DFT results

formula, space group, method, result
cubic U4Ru7Si6, Im-3m, PBE, "largest atomic magnetic moment 0.83 μB; magnetization 0.12 T; unsigned degree of spin polarisation at E_F 57 %; lowest energy among non-FM spin configurations, referenced to FM 9 meV per magnetic atom"
orthorhombic LiCoCrF6, Cmmm, r2SCAN+U, net spin moment 0.00 μB per atom
monoclinic ReS2Br8, C2/m, r2SCAN+rVV10, "largest atomic magnetic moment 0.45 μB; magnetization 0.00 T; lowest energy among non-FM spin configurations, referenced to FM -4 meV per magnetic atom"
orthorhombic KMn3O6, Ama2, r2SCAN, average volume per atom 14.0 A^3/atom